DFT results

Crystal  Space group  Method  Energy of the lowest plasmon for the best-conducting or the mean polarisation [eV]
Cu5Zn4Ga  C2/m  r2SCAN, for the best-conducting or the mean polarisation  14.01